DFT results

Na2MoF5 in C2/c by r2SCAN+U => computed band gap 3.96 eV
FrPtAtO6 in P312 by r2SCAN => occupation n_5d per Pt atom 7.4, normalized first moment of the occupied Pt 5d projected density of states about the VBM -3.94 eV, occupation n_6p per At atom 1.7, normalized first moment of the occupied At 6p projected density of states about the VBM -5.85 eV, occupation n_2p per O atom 4.8, normalized first moment of the occupied O 2p projected density of states about the VBM -2.85 eV
BaTb2S4 in Pnma by HSE06 (remark: 4f levels left out) => computed minimum direct energy gap 2.58 eV
SrTaAsO6 in P312 by r2SCAN => mean atoms-in-molecules (AIM) basin volume for Sr 17.7 Å³, mean atoms-in-molecules (AIM) basin volume for Ta 9.2 Å³, mean atoms-in-molecules (AIM) basin volume for As 5.9 Å³, mean atoms-in-molecules (AIM) basin volume for O 14.8 Å³